Simulation summary

Ru2GaGe (Fm-3m); r2SCAN; 400–700 nm absorption cross section per volume of a sphere in water in the small-particle limit 13 μm²/μm³; 700–1350 nm absorption cross section per volume of a sphere in water in the small-particle limit 12 μm²/μm³
MgIn2Ga6 (P6/mmm); r2SCAN; 400–700 nm absorption cross section per volume of a sphere in water in the small-particle limit 9.2 μm²/μm³; 700–1350 nm absorption cross section per volume of a sphere in water in the small-particle limit 2.6 μm²/μm³
Y2Rh2Cu (C2/c); r2SCAN; 400–700 nm absorption cross section per volume of a sphere in water in the small-particle limit 14 μm²/μm³; 700–1350 nm absorption cross section per volume of a sphere in water in the small-particle limit 5.2 μm²/μm³
Pt2InBi2 (P21/m); r2SCAN; 400–700 nm absorption cross section per volume of a sphere in water in the small-particle limit 17 μm²/μm³; 700–1350 nm absorption cross section per volume of a sphere in water in the small-particle limit 4.5 μm²/μm³
Mg3Au4Zn (P4/mmm); r2SCAN; 400–700 nm absorption cross section per volume of a sphere in water in the small-particle limit 8.0 μm²/μm³; 700–1350 nm absorption cross section per volume of a sphere in water in the small-particle limit 2.3 μm²/μm³
Y2PdAu (P4/mmm); r2SCAN; 400–700 nm absorption cross section per volume of a sphere in water in the small-particle limit 33 μm²/μm³; 700–1350 nm absorption cross section per volume of a sphere in water in the small-particle limit 7.7 μm²/μm³
Zr5SnSi2 (I4/mcm); r2SCAN; 400–700 nm absorption cross section per volume of a sphere in water in the small-particle limit 15 μm²/μm³; 700–1350 nm absorption cross section per volume of a sphere in water in the small-particle limit 7.0 μm²/μm³
Sc4Ag (I4/mmm); r2SCAN; 400–700 nm absorption cross section per volume of a sphere in water in the small-particle limit 24 μm²/μm³; 700–1350 nm absorption cross section per volume of a sphere in water in the small-particle limit 7.8 μm²/μm³
HfTi3C2 (P-3m1); r2SCAN; 400–700 nm absorption cross section per volume of a sphere in water in the small-particle limit 14 μm²/μm³; 700–1350 nm absorption cross section per volume of a sphere in water in the small-particle limit 7.8 μm²/μm³
Sc2Pt3Si2 (Pbam); r2SCAN; 400–700 nm absorption cross section per volume of a sphere in water in the small-particle limit 11 μm²/μm³; 700–1350 nm absorption cross section per volume of a sphere in water in the small-particle limit 2.8 μm²/μm³
La3Cu9Ga2 (Immm); r2SCAN; 400–700 nm absorption cross section per volume of a sphere in water in the small-particle limit 20 μm²/μm³; 700–1350 nm absorption cross section per volume of a sphere in water in the small-particle limit 4.3 μm²/μm³
RuAuAl2 (Cmmm); r2SCAN; 400–700 nm absorption cross section per volume of a sphere in water in the small-particle limit 19 μm²/μm³; 700–1350 nm absorption cross section per volume of a sphere in water in the small-particle limit 6.6 μm²/μm³
Sc6Ag5Al (Cmmm); r2SCAN; 400–700 nm absorption cross section per volume of a sphere in water in the small-particle limit 25 μm²/μm³; 700–1350 nm absorption cross section per volume of a sphere in water in the small-particle limit 9.5 μm²/μm³
NiPd5 (P4/mmm); r2SCAN; 400–700 nm absorption cross section per volume of a sphere in water in the small-particle limit 15 μm²/μm³; 700–1350 nm absorption cross section per volume of a sphere in water in the small-particle limit 2.9 μm²/μm³
MgHf2Ga9 (P4/mmm); r2SCAN; 400–700 nm absorption cross section per volume of a sphere in water in the small-particle limit 9.2 μm²/μm³; 700–1350 nm absorption cross section per volume of a sphere in water in the small-particle limit 2.9 μm²/μm³
MnRhZn6 (P-6m2); r2SCAN; 400–700 nm absorption cross section per volume of a sphere in water in the small-particle limit 14 μm²/μm³; 700–1350 nm absorption cross section per volume of a sphere in water in the small-particle limit 5.5 μm²/μm³